Computed values

IrSn7Ag16Te16Se8 in #6
functional: r2SCAN+rVV10
formation energy from the elements: -0.1 eV atom⁻¹

MgCaSiO4 olivine
functional: hybrid DFT (HSE06)
formation energy from the elements: -3.1 eV atom⁻¹
expt.: formation enthalpy = -540.6 kcal/mol, or -3.349 eV/atom (monticellite, 298 K)